Calculated properties

Q: What does ωB97M-V/C-PCM//B3LYP-D4 give for water attack on cluster-modeled SiO2 (SiF3-OSi(OH)F2) with Si-O bond rupture in aqueous solution (microsolvated by 3 additional waters, in pure water, associative channel) (remark: this method missed its lab check)?
A: The ΔG of the reactant complex vs. separated reactants (25 °C) is 14.6 kJ/mol, the Gibbs free energy at 25 °C of adduct intermediate Int1 referenced to the infinitely separated reactants is 3.2 kJ/mol, the relative free energy of the second transition structure (H transfer) at 25 °C, with the sum of the isolated reactants set to zero is 12.2 kJ/mol, the free energy of intermediate 2 (an adduct) with respect to the isolated reactants at 25 °C is 7.5 kJ/mol, the Gibbs free energy change from the isolated reactants to the third transition state (coupled Si-O cleavage and H transfer) at 25 °C is 24.3 kJ/mol and the ΔG of the product complex vs. separated reactants (25 °C) is 22.9 kJ/mol.

Task: estimate the LAK on r2SCAN geometries result for an O atom (bonded to 2 In and 2 Zn at 2.00 to 2.23 Å) in a-InZnO (In:Zn = 1:5) (undefected host, quenched structure no. 1) (remark: such values missed their lab check; a learned potential made the glass).
Answer: ¹⁷O C_Q -1.50 MHz

Task: estimate the r2SCAN+rVV10 result for Ni2/Mo(110) (most stable isomer lying flat on the surface).
Answer: minimum Ni–Ni distance within the cluster 2.48 Å, shortest bond length to surface Mo 2.38 Å, Bader charge transfer from the cluster to the support (positive when the cluster loses electrons) -0.78 e, Hirshfeld-partitioned net spin moment on the supported cluster 0.0 μB and binding energy of the cluster to the surface, relative to the free cluster in the same frozen geometry (positive if bound) 7.50 eV

Task: estimate the RPBE//rev-vdW-DF2 result for the elementary step CNH2* + * → CNH* + H* on C54-TiSi2(111) with Si termination (remark: not checked against measurements; the surface itself rearranges).
Answer: reaction energy E_rxn, non-interacting separate adsorbates 0.29 eV

Task: estimate the r2SCAN-D4//ωB97X-D3(BJ) result for the gas-phase dissociation Si(CH2tBu)F3 → SiF3 + CH2tBu (remark: not checked against measurements).
Answer: dissociation energy at 0 K 3.90 eV

Q: What does optB88-vdW//rev-vdW-DF2 give for HCOOH adsorbed on the (0001) face of ruthenium already covered with 1.9 cyclopentadienyl ligands per square nanometer (slab area 1.59 × 10⁻¹⁴ cm² per cell) (remark: the same calculation in rev-vdW-DF2 missed its lab check on clean surfaces; the clean surface's cell may differ in width)?
A: The E_ads − E_ads(clean surface), positive if weaker is 0.07 eV.

Q: What does rev-vdW-DF2 give for the surface reaction H2O(ads) + I(ads) → HI(ads) + OH(ads) on Cu(111)?
A: The oxygen-hydrogen distance in the activated complex (bond being broken) is 2.42 Å, the length of the forming H-I bond in the transition state is 1.64 Å, the magnitude of the imaginary vibrational wavenumber at the saddle point, slab kept rigid is 216 1/cm, the net atomic Bader charges summed over the adsorbate in the transition state is -0.51 e and the ZPE correction to the forward barrier is -0.16 eV.

Task: estimate the r2SCAN+rVV10 result for EtOH adsorbed on fluorinated α-Al2O3(0001), with 15.3 bridging F per nm² (associative (non-dissociative) adsorption at 0.73 nm⁻²).
Answer: minimum non-bonding separation of adsorbate O from surface Al 3.27 Å